DFT results

monoclinic Tl<sub>2</sub>Li<sub>2</sub>SeS<sub>3</sub> [C2] / r2SCAN meta-GGA / distance between the nearest lithium and sulfur atoms 2.43 angstrom / distance between the nearest thallium and sulfur atoms 2.55 angstrom / distance between the nearest lithium and selenium atoms 2.56 angstrom
tetragonal GaEuN [P4/nmm] / r2SCAN meta-GGA / distance between the nearest gallium and nitrogen atoms 1.91 angstrom / distance between the nearest europium and nitrogen atoms 2.45 angstrom
tetragonal Al<sub>2</sub>SbO<sub>6</sub> [P4<sub>2</sub>/mnm] / r2SCAN meta-GGA / distance between the nearest aluminum and oxygen atoms 1.88 angstrom / distance between the nearest antimony and oxygen atoms 1.97 angstrom
tetragonal Pt<sub>12</sub>PdMn<sub>3</sub> [P4/mmm] / r2SCAN meta-GGA / distance between the nearest manganese and platinum atoms 2.75 angstrom / distance between nearest platinum atoms 2.75 angstrom / distance between the nearest palladium and platinum atoms 2.76 angstrom
cubic Os<sub>4</sub>PrP<sub>12</sub> [Im-3] / r2SCAN meta-GGA / distance between nearest phosphorus atoms 2.31 angstrom / distance between the nearest osmium and phosphorus atoms 2.37 angstrom / distance between the nearest praseodymium and phosphorus atoms 3.12 angstrom
ZrNi2Pt [I-4m2] / r2SCAN meta-GGA / distance between the nearest nickel and platinum atoms 2.68 angstrom / distance between the nearest zirconium and nickel atoms 2.68 angstrom
orthorhombic Zn<sub>8</sub>Au<sub>3</sub>Ba<sub>3</sub> [Immm] / r2SCAN meta-GGA / distance between nearest zinc atoms 2.52 angstrom / distance between the nearest gold and zinc atoms 2.57 angstrom / distance between the nearest barium and gold atoms 3.20 angstrom
orthorhombic SnLa<sub>2</sub>Se<sub>5</sub> [Pbam] / r2SCAN+rVV10 / distance between the nearest tin and selenium atoms 2.70 angstrom / distance between the nearest lanthanum and selenium atoms 2.97 angstrom
BaSrGa2Ge2 [P63/mmc] / r2SCAN meta-GGA / distance between the nearest gallium and germanium atoms 2.53 angstrom / distance between the nearest strontium and germanium atoms 3.28 angstrom / distance between the nearest barium and gallium atoms 3.38 angstrom
monoclinic La<sub>4</sub>GeTe<sub>2</sub>Se [P2/m] / r2SCAN+rVV10 / distance between the nearest lanthanum and germanium atoms 3.03 angstrom / distance between the nearest lanthanum and selenium atoms 3.08 angstrom / distance between the nearest lanthanum and tellurium atoms 3.24 angstrom
cubic PtLaSb [F-43m] / r2SCAN+rVV10 / distance between the nearest lanthanum and platinum atoms 2.95 angstrom / distance between the nearest platinum and antimony atoms 2.95 angstrom
Sc3PtN [Pm-3m] / r2SCAN meta-GGA / distance between the nearest scandium and nitrogen atoms 2.17 angstrom / distance between the nearest scandium and platinum atoms 3.07 angstrom
Ti2WC3 [C2/m] / r2SCAN meta-GGA / distance between the nearest titanium and carbon atoms 2.15 angstrom / distance between the nearest tungsten and carbon atoms 2.16 angstrom
monoclinic C<sub>10</sub>H<sub>8</sub>N<sub>12</sub>O<sub>2</sub>Zn<sub>2</sub> [C2/c] / r2SCAN+rVV10 / distance between the nearest zinc and nitrogen atoms 1.94 angstrom
monoclinic AlGaS<sub>3</sub> [P2<sub>1</sub>/m] / r2SCAN+rVV10 / distance between the nearest gallium and sulfur atoms 2.19 angstrom / distance between the nearest aluminum and sulfur atoms 2.31 angstrom
rhombohedral SnAu<sub>4</sub>MgSc<sub>2</sub> [R-3m] / r2SCAN meta-GGA / distance between the nearest magnesium and gold atoms 2.76 angstrom / distance between the nearest scandium and gold atoms 2.82 angstrom / distance between the nearest gold and tin atoms 2.97 angstrom
Pd3Pt2Sb2 [C2/m] / r2SCAN meta-GGA / distance between the nearest palladium and antimony atoms 2.64 angstrom / distance between the nearest platinum and antimony atoms 2.69 angstrom / distance between the nearest palladium and platinum atoms 2.76 angstrom
monoclinic Fr<sub>2</sub>SbF<sub>8</sub> [C2/m] / r2SCAN meta-GGA / distance between the nearest antimony and fluorine atoms 1.89 angstrom / distance between nearest fluorine atoms 1.98 angstrom / distance between the nearest francium and fluorine atoms 2.97 angstrom
monoclinic TlLiNaBr<sub>3</sub> [P2<sub>1</sub>/m] / r2SCAN+rVV10 / distance between the nearest lithium and bromine atoms 2.46 angstrom / distance between the nearest sodium and bromine atoms 2.88 angstrom / distance between the nearest thallium and bromine atoms 3.20 angstrom
triclinic C<sub>10</sub>H<sub>10</sub>O<sub>4</sub> [P-1] / r2SCAN+rVV10 / distance between the nearest hydrogen and oxygen atoms 1.01 angstrom / distance between the nearest carbon and hydrogen atoms 1.07 angstrom / distance between nearest carbon atoms 1.20 angstrom / distance between the nearest carbon and oxygen atoms 1.23 angstrom
monoclinic CdNaKO<sub>2</sub> [C2/c] / r2SCAN meta-GGA / distance between the nearest cadmium and oxygen atoms 2.20 angstrom / distance between the nearest sodium and oxygen atoms 2.26 angstrom / distance between the nearest potassium and oxygen atoms 2.76 angstrom
NpOCl [R-3m] / r2SCAN+rVV10 / distance between the nearest neptunium and oxygen atoms 2.36 angstrom / distance between the nearest neptunium and chlorine atoms 2.89 angstrom
monoclinic NiLiF<sub>4</sub> [C2/m] / r2SCAN+U / distance between the nearest nickel and fluorine atoms 1.78 angstrom / distance between the nearest lithium and fluorine atoms 1.97 angstrom
tetragonal InAu<sub>3</sub>Ca<sub>2</sub>Ge<sub>4</sub> [P-4m2] / r2SCAN meta-GGA / distance between the nearest gold and germanium atoms 2.47 angstrom / distance between the nearest indium and germanium atoms 2.73 angstrom / distance between the nearest calcium and gold atoms 3.27 angstrom
rhombohedral Fe<sub>17</sub>Pr<sub>2</sub>C<sub>3</sub> [R-3m] / r2SCAN meta-GGA / distance between the nearest iron and carbon atoms 1.91 angstrom / distance between nearest iron atoms 2.38 angstrom / distance between the nearest praseodymium and carbon atoms 2.56 angstrom
orthorhombic CuPd<sub>3</sub>Mn<sub>2</sub> [Pmmm] / r2SCAN meta-GGA / distance between the nearest manganese and palladium atoms 2.66 angstrom / distance between the nearest palladium and copper atoms 2.66 angstrom
rhombohedral Sn<sub>4</sub>BiGd<sub>3</sub>O<sub>14</sub> [R-3m] / r2SCAN meta-GGA / distance between the nearest tin and oxygen atoms 2.06 angstrom / distance between the nearest gadolinium and oxygen atoms 2.26 angstrom / distance between the nearest bismuth and oxygen atoms 2.32 angstrom
orthorhombic CuBa<sub>2</sub>Ge<sub>3</sub> [Fmmm] / r2SCAN meta-GGA / distance between the nearest copper and germanium atoms 2.42 angstrom / distance between the nearest barium and germanium atoms 3.49 angstrom
tetragonal SnHg<sub>2</sub>Cs<sub>2</sub>Cl<sub>4</sub> [I4/mmm] / r2SCAN+rVV10 / distance between the nearest tin and chlorine atoms 2.75 angstrom / distance between nearest mercury atoms 2.76 angstrom / distance between the nearest cesium and chlorine atoms 3.59 angstrom
CoPt2Zn [Pmmm] / r2SCAN meta-GGA / distance between the nearest cobalt and platinum atoms 2.65 angstrom / distance between the nearest platinum and zinc atoms 2.67 angstrom
orthorhombic Au<sub>6</sub>Cu<sub>5</sub>As [Immm] / r2SCAN meta-GGA / distance between the nearest copper and gold atoms 2.62 angstrom / distance between the nearest gold and arsenic atoms 2.83 angstrom
orthorhombic Ag<sub>4</sub>Mg<sub>9</sub>Y<sub>11</sub> [Cmmm] / r2SCAN meta-GGA / distance between the nearest yttrium and silver atoms 2.97 angstrom / distance between the nearest magnesium and silver atoms 3.16 angstrom / distance between nearest magnesium atoms 3.20 angstrom / distance between the nearest yttrium and magnesium atoms 3.27 angstrom